Formula & Symmetry & Case & Functional & Remark & Result \\
\hline
Al2Cu & I4/mcm, tetragonal & randomly distributed substitutional Nb on Al sites, 6.2 per 100 lattice sites, or 9% of the Al sites, atoms at rest, averaged over directions & r²SCAN + Kubo-Greenwood on PBEsol geometries & - & residual resistivity ρ_0 83.9 uOhm cm; concentration-normalised residual resistivity of the defects 14 μΩ cm per % of sites \\
low-k organosilicate glass (SiCOH) with a 1:3 CH3:Si ratio (Si30C10O55H30 supercell) & - & reaction Si-O + HBr → Si-Br + H-O of one molecule with one Si-O bond, at one 1.62 Å bond picked for a low transition state, with the attacked Si bonded to 4 O, and the leaving O to 2 Si at an angle of 122° to the bond & r²SCAN+rVV10 & not checked against measurements; the glass is a bond-switching model & reactant complex energy with respect to the isolated molecule and the empty glass -0.44 eV \\
wurtzite GaN & P6_3mc, hexagonal & pair made of a nitrogen-site vacancy and manganese replacing gallium (VN–MnGa), charge -1, spin 2, about C1 symmetry, nucleus: Ga with 3 N at 1.96 to 2.00 Å, 2.82 Å from the atom with the most spin & DD-PBE0 on HSE06 geometries & may be spin-contaminated; the isotropic part lacks core polarization & isotropic hf interaction constant a of ⁶⁹Ga -83.7 MHz; b(⁶⁹Ga) (axial hf term, A∥ = a + 2b) -3.01 MHz \\
surface step AlH(CH3)2(ads) → AlH(CH3)(ads) + CH3(ads) on Al/Rh-terminated RhAl(110) with a preadsorbed Cl coverage of 5.9 nm⁻² & - & 1.01 nm² cell & RPBE//rev-vdW-DF2 & this method puts whole depositions too far uphill; a bond is so stretched that an adsorbate may be little more than its pieces; the layer rearranges into a higher form than its reference, and a lower one may exist; it may split as it lands & ΔE_rxn (species adsorbed separately) -0.10 eV \\